Computed values

crystal; symmetry; case; theory; result; observed
Ta2CaO6; P-3, No. 147; -; r²SCAN; "D_calc 6.91 g cm⁻³; cohesion energy 7.14 eV/atom"; -
TaTiInO6; P2_1/c, No. 14; -; r²SCAN; "D_calc 7.05 g cm⁻³; formation energy ΔEcp relative to the most competing phases 10 meV/atom; cohesion energy 6.42 eV/atom"; -
Ba2ZnN2; I4/mmm; -; r²SCAN+rVV10; "D_calc 5.52 g cm⁻³; formation energy ΔEcp relative to the most competing phases -68 meV/atom; cohesion energy 3.81 eV/atom"; -
double perovskite CaBa2TeO6; -; -; r²SCAN+rVV10; "D_calc 6.08 g cm⁻³; formation energy ΔEcp relative to the most competing phases -99 meV/atom; cohesion energy 5.34 eV/atom"; density = 6.04 g/cm³ (perovskite-type, X-ray density)
Zr2BSe; P63/mmc; -; r²SCAN; "D_calc 6.43 g cm⁻³; cohesion energy 6.27 eV/atom; Fermi-level density of states 0.42 per eV per atom"; -
Be4Na7KI16; Pm, No. 6; -; r²SCAN+rVV10; "D_calc 3.76 g cm⁻³; formation energy ΔEcp relative to the most competing phases 21 meV/atom; cohesion energy 2.82 eV/atom"; -
PbGe2Se3; Cmc2_1, No. 36; -; r²SCAN+rVV10; "D_calc 6.45 g cm⁻³; formation energy ΔEcp relative to the most competing phases 47 meV/atom; cohesion energy 3.56 eV/atom"; -
In2IBr; Pmmn; -; r²SCAN+rVV10; "D_calc 5.40 g cm⁻³; formation energy ΔEcp relative to the most competing phases 6 meV/atom; cohesion energy 2.68 eV/atom"; -
In3Th5; I4/mcm, No. 140; -; r²SCAN; "D_calc 10.08 g cm⁻³; cohesion energy 4.88 eV/atom; Fermi-level density of states 0.97 per eV per atom"; -
InBeN; P4/nmm, No. 129; -; r²SCAN+rVV10; "D_calc 5.78 g cm⁻³; cohesion energy 4.29 eV/atom; Fermi-level density of states 0.299 per eV per atom"; -
PbSbTe2; R-3m; -; r²SCAN; "D_calc 7.41 g cm⁻³; formation energy ΔEcp relative to the most competing phases 168 meV/atom; cohesion energy 2.61 eV/atom; Fermi-level density of states 0.60 per eV per atom"; -
Pd2LuLi; Fm-3m, No. 225; -; r²SCAN; "D_calc 9.57 g cm⁻³; formation energy ΔEcp relative to the most competing phases 27 meV/atom; cohesion energy 4.24 eV/atom; Fermi-level density of states 0.37 per eV per atom"; -
ZrBaO3; Imma, No. 74; -; r²SCAN+rVV10; "D_calc 6.23 g cm⁻³; formation energy ΔEcp relative to the most competing phases -54 meV/atom; cohesion energy 7.02 eV/atom"; ZrBaO3 (Pm-3m): density = 6.26 g/cm³ (pycnometry)
Tb4Sb3; I-43d, No. 220; -; r²SCAN; "D_calc 8.50 g cm⁻³; formation energy ΔEcp relative to the most competing phases 38 meV/atom; Fermi-level density of states 0.98 per eV per atom"; -
Co3ZrB2; P6/mmm, No. 191; -; r²SCAN; "D_calc 7.90 g cm⁻³; formation energy ΔEcp relative to the most competing phases 57 meV/atom; cohesion energy 5.85 eV/atom; Fermi-level density of states 0.49 per eV per atom"; -
CaS2C2N2; Pnnm, No. 58; -; r²SCAN; "D_calc 1.82 g cm⁻³; cohesion energy 5.16 eV/atom"; -
RbH; P6_3/mmc, No. 194; -; r²SCAN; "D_calc 2.17 g cm⁻³; formation energy ΔEcp relative to the most competing phases 43 meV/atom"; RbH (rock salt, Fm-3m): density = 2.6 g/cm³ (direct determination)
NaYPO4F; C2/m, No. 12; -; r²SCAN; "D_calc 3.90 g cm⁻³; formation energy ΔEcp relative to the most competing phases 2 meV/atom; cohesion energy 5.81 eV/atom"; -
NaAs4O6Br; C2/m; -; r²SCAN+rVV10; "D_calc 4.08 g cm⁻³; cohesion energy 4.04 eV/atom"; -
BaTl2Te4; I422, No. 97; -; r²SCAN+rVV10; "D_calc 6.66 g cm⁻³; cohesion energy 3.12 eV/atom; Fermi-level density of states 0.019 per eV per atom"; -
Au9Y; P4/m, No. 83; non-spin-polarized; r²SCAN; "D_calc 16.76 g cm⁻³; cohesion energy 3.78 eV/atom; Fermi-level density of states 0.298 per eV per atom"; -
MgNaCl3; R3c, No. 161; -; r²SCAN+rVV10; "D_calc 2.33 g cm⁻³; formation energy ΔEcp relative to the most competing phases 25 meV/atom; cohesion energy 3.55 eV/atom"; -
KSnP; P3m1; -; r²SCAN+rVV10; "D_calc 3.57 g cm⁻³; formation energy ΔEcp relative to the most competing phases 14 meV/atom; cohesion energy 3.10 eV/atom"; -
ThCa2S3; C2/m, No. 12; -; r²SCAN; "D_calc 4.91 g cm⁻³; formation energy ΔEcp relative to the most competing phases 114 meV/atom; cohesion energy 5.37 eV/atom; Fermi-level density of states 0.46 per eV per atom"; -
Sn2CaSb2Te; P4/nmm, No. 129; -; r²SCAN; "D_calc 5.94 g cm⁻³; formation energy ΔEcp relative to the most competing phases 65 meV/atom; cohesion energy 3.25 eV/atom; Fermi-level density of states 0.24 per eV per atom"; -
K2RbAsO4; I-42m, No. 121; -; r²SCAN; "D_calc 3.27 g cm⁻³; formation energy ΔEcp relative to the most competing phases 36 meV/atom; cohesion energy 3.92 eV/atom"; -
NaSe; P6_3/mmc, No. 194; -; r²SCAN+rVV10; "D_calc 3.45 g cm⁻³; formation energy ΔEcp relative to the most competing phases -24 meV/atom"; density = 3.35 g/cm³ (Li2O2 type)
ZrRb2O3; C2/m, No. 12; -; r²SCAN; "D_calc 5.04 g cm⁻³; formation energy ΔEcp relative to the most competing phases 94 meV/atom; cohesion energy 5.19 eV/atom"; -
Ba2BiBrCl6; Imm2; -; r²SCAN+rVV10; "D_calc 4.50 g cm⁻³; formation energy ΔEcp relative to the most competing phases 99 meV/atom; cohesion energy 3.80 eV/atom"; -
NbHfHS4; P3m1, No. 156; -; r²SCAN+D4; "D_calc 5.13 g cm⁻³; formation energy ΔEcp relative to the most competing phases 55 meV/atom"; -
double perovskite CaSr2TeO6; -; -; r²SCAN; "D_calc 5.23 g cm⁻³; formation energy ΔEcp relative to the most competing phases -39 meV/atom; cohesion energy 5.12 eV/atom"; -
Ba3PbCl8; I4/mmm; -; r²SCAN+rVV10; "D_calc 4.01 g cm⁻³; formation energy ΔEcp relative to the most competing phases 26 meV/atom; cohesion energy 4.30 eV/atom"; -